Simulation summary

| Formula | Case | Functional | Remark | Arrhenius parameter E_a for the rate constant from the adsorbed state at 250 °C [eV] | log10 of the rate constant from the adsorbed state in s⁻¹ at 250 °C | log10 of the back-reaction rate constant in s⁻¹ at 250 °C | log10 of the forward turnover frequency in s⁻¹ at 250 °C, neglecting the reverse reaction |
|---|---|---|---|---|---|---|---|
| bare ruthenium(0001) | reaction HfCl4 → HfCl3* + Cl* at a full inhibitor layer of butanethiol (bound by BuSH → C4H9S* + ½ H2; 5.7 per nm²), 1.57 nm² slab cell, gas phase at 10 Pa | transition-state theory on rev-vdW-DF2//r2SCAN+rVV10 | not checked against measurements; from a constrained structure, not a true saddle; the inhibitors move aside, over an unknown barrier; the top may be a constrained point on the way into the layer; with estimated vibrations | 2.31 | -10.2 | 4.4 | -20.8 |